Computed values

Task: estimate the rev-vdW-DF2 result for the reaction CH3CH2CH2CH* → CH3CH2CH2C* + H* on Ru(10-11) (remark: not checked against measurements).
Answer: reaction energy relative to isolated adsorbed species, without coadsorbate interactions -0.96 eV

Q: What does DD-r2SCAN give for O on N's site next to O on N's site in beta-Si3N4 (space group P63/m) (in its lowest form at each charge) (remark: the pair may not be bound; not checked against measurements)?
A: The relaxation volume in charge state +2 with the Fermi level at the valence band maximum is -2.3 Å3, the ΔV_rel (q = +2, EF = EC) is 2.2 Å3, the ∂E^f/∂ε_biax, (001) plane, tensile ε > 0, q = +2, EF = VBM is 70 meV/% and the slope of defect formation energy vs. tensile strain, uniaxial stress along [100], charge +2, Fermi level at the valence band edge is 20 meV/%.

Q: What does DFT-PBEsol give for a random distribution of interstitial oxygen in hexagonal Co (space group No. 194) (defect-to-lattice-site ratio 6.2:100, initial spin moments aligned parallel)?
A: The typical O–O NN distance is 3.12 Å, the typical interatomic distance from oxygen to the closest cobalt atom is 1.88 Å and the typical Co–Co NN distance is 2.37 Å.

Task: estimate the r2SCAN+rVV10 result for one Ru atom on free-standing monolayer 1H-MoS2 with O in place of one S of the upper face (where it lands from above).
Answer: Bader partial charge of ruthenium 0.50 e, Hirshfeld magnetic moment of Ru 1.50 μB, total spin moment M_tot 2 μB, d_min(Ru–O) 2.21 Å, d_min(Ru–S) 2.24 Å and d_min(Ru–Mo) 2.62 Å